DFT results

Crystal & Symmetry & Case & Method & Remark & Effective carrier density derived from the magnitude of the averaged Hall coefficient at 295 K [×10²² cm⁻³] & Hall mobility μ_H at 295 K per nanometer of mean free path [cm2/V·s] \\
\hline
La2Ni5C3 & P4/mbm & r2SCAN structure & r²SCAN + Boltzmann transport with a constant mean free path & this method missed its lab check & 0.178 & 4.52 \\
alpha-V3S & - & r2SCAN structure & LAK + Boltzmann transport with a constant mean free path & the same calculation in r2SCAN missed its lab check & 6.73 & 0.440 \\
D019 ZrNi3 & P6_3/mmc, #194 & r2SCAN structure & r²SCAN + Boltzmann transport with a constant mean free path & this method missed its lab check; the bands' parts of the mean Hall coefficient nearly cancel, so unequal scattering could change even its sign; so anisotropic that a polycrystal's value can lie far from the mean & 3.84 & 0.527 \\
BaPt2Ga2 & P21/c & r2SCAN structure, axes b < c < a & HSE06 + Boltzmann transport with a constant mean free path & the same calculation in r2SCAN missed its lab check; so anisotropic that a polycrystal's value can lie far from the mean & 0.681 & 2.71 \\
Pd5B2 & C2/c, #15 & r2SCAN structure, axes b < c < a & LAK + Boltzmann transport with a constant mean free path & the same calculation in r2SCAN missed its lab check & 6.73 & 0.617 \\
YPdGe & Imm2, #44 & r2SCAN structure, axes a < c < b & HSE06 + Boltzmann transport with a constant mean free path & the same calculation in r2SCAN missed its lab check; so anisotropic that a polycrystal's value can lie far from the mean & 1.52 & 1.56 \\
Ta3Sb & Pm-3n & r2SCAN structure & LAK + Boltzmann transport with a constant mean free path & the same calculation in r2SCAN missed its lab check & 0.886 & 2.30 \\
SrCa2In2Ge & Cmcm, #63 & r2SCAN structure, axes a < b < c & LAK + Boltzmann transport with a constant mean free path & the same calculation in r2SCAN missed its lab check; so anisotropic that a polycrystal's value can lie far from the mean & 0.420 & 4.38 \\